Relaxed structures from a DFT study of As on N's site next to Cd on Ga's site in GaN (P63mc)

They can include metastable forms, forms that only their symmetry keeps from distorting, and reference structures, such as a clean host or a free molecule. Many lattices were held, and may come from another functional. Learned potentials proposed many of the starting structures, and made any amorphous part.

A supercell with the defect (1 As, 1 Cd, 77 Ga and 77 N atoms, net moment 1 μB), relaxed in HSE06:
156
Lattice="11.1438 -2.7574 5.1846 -1.592 -8.2721 10.3692 6.3679 -5.5148 -10.3692" pbc="T T T"
N 7.96 -6.428 -8.404
Ga 6.356 -7.351 -7.795
N 9.569 -7.368 -5.847
N 6.368 -7.344 -5.847
N 12.738 -7.345 -5.796
N 4.773 -4.608 -5.847
Ga 7.971 -6.461 -5.258
Ga 6.384 -9.165 -5.182
Ga 9.548 -9.193 -5.171
Ga 4.785 -6.433 -5.188
Ga 11.14 -6.436 -5.189
N 7.971 -6.477 -3.319
N 6.333 -3.644 -3.321
N 6.369 -9.187 -3.228
N 9.549 -9.2 -3.223
N 12.732 -9.194 -3.219
N 15.909 -9.198 -3.243
N 11.137 -6.452 -3.247
N 4.791 -6.425 -3.226
N 3.183 -3.675 -3.234
Ga 7.994 -4.574 -2.972
Ga 4.776 -10.11 -2.597
Ga 7.956 -10.113 -2.592
Ga 11.145 -10.115 -2.589
Ga 14.326 -10.115 -2.591
Ga 9.552 -7.359 -2.594
Ga 12.73 -7.357 -2.581
Ga 15.907 -7.364 -2.61
Ga 6.384 -7.346 -2.598
Ga 4.784 -4.582 -2.601
N 11.381 -4.731 -0.738
As 7.915 -4.612 -0.689
N 6.352 -12.869 -0.638
N 4.76 -10.13 -0.644
N 7.954 -10.113 -0.637
N 11.168 -10.13 -0.641
N 14.346 -10.114 -0.637
N 6.348 -7.405 -0.636
N 9.602 -7.443 -0.636
N 12.766 -7.395 -0.633
N 3.196 -7.346 -0.636
N 4.711 -4.578 -0.636
N 3.167 -1.83 -0.635
Ga 4.766 -11.955 0.015
Ga 7.936 -11.942 -0.002
Ga 11.141 -11.948 -0.002
Ga 14.33 -11.944 -0.004
Ga 9.585 -9.256 0.001
Ga 3.184 -9.186 -0.006
Ga 6.341 -9.236 -0.005
Ga 12.756 -9.213 0.001
Ga 11.176 -6.474 0
Ga 4.785 -6.423 0.012
Ga 14.336 -6.443 -0.008
Ga 3.12 -3.671 0.001
Ga 1.582 -0.912 0.016
Ga 7.995 -6.731 0.137
Ga 6.119 -3.491 0.14
N 9.544 -14.697 1.949
N 11.148 -11.949 1.949
N 3.189 -9.185 1.943
N 6.363 -9.196 1.944
N 4.774 -11.951 1.965
N 7.957 -11.943 1.952
N 14.332 -11.945 1.953
N 9.565 -9.201 1.953
N 12.747 -9.199 1.955
N 7.956 -6.497 2.044
N 1.596 -6.431 1.955
N 4.778 -6.429 1.965
N 11.143 -6.442 1.961
N 3.166 -3.679 1.953
N 6.308 -3.647 2.047
N 9.544 -3.682 2.243
Ga 6.369 -12.863 2.589
Ga 9.557 -12.862 2.576
Ga 12.741 -12.863 2.588
Ga 4.772 -10.107 2.577
Ga 7.963 -10.098 2.575
Ga 11.157 -10.116 2.59
Ga 14.342 -10.107 2.594
Ga 3.182 -7.353 2.593
Ga 6.342 -7.375 2.633
Ga 9.577 -7.373 2.635
Ga 12.74 -7.36 2.587
Ga 1.582 -4.598 2.603
Ga 4.737 -4.602 2.637
Ga 7.925 -4.614 2.619
Ga 3.186 -1.842 2.58
Ga 6.361 -1.804 2.637
Ga 11.159 -4.625 2.661
N 6.382 -12.857 4.549
N 9.578 -12.875 4.519
N 12.744 -12.864 4.539
N 1.666 -10.119 4.542
N 4.792 -10.093 4.518
N 7.972 -10.082 4.518
N 11.154 -10.109 4.538
N 12.709 -7.362 4.541
N 3.184 -7.348 4.547
N 14.313 -15.607 4.602
N 6.352 -7.358 4.571
N 9.552 -7.351 4.572
N 1.594 -4.593 4.553
N 4.762 -4.602 4.576
N 7.926 -4.614 4.578
N 11.155 -4.612 4.602
Ga 4.749 -11.928 5.11
Ga 8.01 -11.918 5.106
Ga 12.726 -14.69 5.211
Ga 11.16 -11.944 5.171
Ga 3.217 -9.182 5.188
Ga 6.372 -9.195 5.181
Ga 9.569 -9.188 5.182
Ga 12.741 -9.195 5.186
Ga 1.592 -6.432 5.185
Ga 4.768 -6.436 5.205
Ga 7.948 -6.444 5.201
Ga 11.136 -6.445 5.212
Ga 6.357 -3.676 5.201
Ga 9.532 -3.686 5.164
N 8.037 -11.907 7.04
N 11.173 -11.94 7.113
N 3.179 -9.183 7.14
N 6.353 -9.191 7.122
N 9.575 -9.178 7.121
N 1.579 -6.436 7.138
N 4.769 -6.438 7.15
N 12.726 -14.7 7.154
N 7.955 -6.443 7.152
N 11.144 -6.436 7.152
Ga 9.589 -12.881 7.737
Ga 7.968 -10.079 7.741
Ga 12.748 -12.863 7.777
Ga 1.591 -10.11 7.776
Ga 4.771 -10.106 7.774
Ga 11.147 -10.112 7.771
Ga -0.014 -7.359 7.772
Ga 6.362 -7.358 7.786
Ga 9.552 -7.35 7.782
Ga 3.173 -7.346 7.777
N 7.962 -9.851 9.636
N 11.146 -10.113 9.731
N 4.717 -10.016 9.732
N 3.16 -7.314 9.728
N 6.355 -7.319 9.734
N 9.58 -7.297 9.731
Ga 11.233 -11.97 10.358
Ga 6.352 -9.152 10.37
Ga 3.136 -9.128 10.367
Ga 9.578 -9.114 10.358
Cd 8.341 -11.739 10.533
N 11.136 -11.958 12.322
N 6.361 -9.19 12.33
N 9.539 -9.193 12.322
Ga 7.942 -10.084 13.03
